Simulation summary

Within PW91+U, La3GdPt4Bi4 intermetallic [P-43m, no. 215] (remark: doubtful: it includes the strain energy of another functional's geometry) is found to have a mixing enthalpy with respect to F-43m GdPtBi and F-43m LaPtBi of 3.490 meV/atom.